NbW2S5Te in Cm, no. 8, biaxially strained by -1% in the (010) plane by r²SCAN+D3(BJ) => volume per atom 19.4 Å³/atom
VWAs2 in Pmc2_1, no. 26 by GGA-PBEsol => DOS near EF (about ±0.2 eV) 0.629 states/eV per atom, GH 96.82 GPa, polycrystalline Young's modulus (Hill) 246.3 GPa, Poisson's ratio (Hill) 0.272, polycrystalline longitudinal elastic wave velocity vl 5.449 km s⁻¹, vt (polycrystal) 3.049 km s⁻¹
ZrSc2Pt3Cd3 in Amm2, no. 38 by r²SCAN => DOS near EF (about ±0.2 eV) 0.747 states/eV per atom
CuGa4AlTe8 in P-42m, +1.5% uniaxial strain along [001] by Hartree-Fock => computed band gap 6.23 eV
CdHgZn2S4 in Ama2 by PET-OMAD-S (machine-learned potential) => GH 23.74 GPa, polycrystalline Young's modulus (Hill) 63.64 GPa, highest zone-center phonon frequency of the computed cell 326.0 cm-1, relative energy vs. I-4 ordering 13.02 meV atom⁻¹, Poisson's ratio (Hill) 0.341, polycrystalline longitudinal elastic wave velocity vl 4.259 km s⁻¹
Y3Te2Se2 in C2/m, no. 12 by r²SCAN+rVV10 => formation energy from the elements -1.95 eV per atom
Nb6FeAl2 in P-62m, no. 189 by r²SCAN+rVV10 => DOS near EF (about ±0.2 eV) 0.639 states/eV per atom
Pt3Ir2CuAl6 in Cmmm, no. 65, in the Pt3Ni2CuAl6 lattice by LAK => DOS near EF (about ±0.4 eV) 0.265 states/eV per atom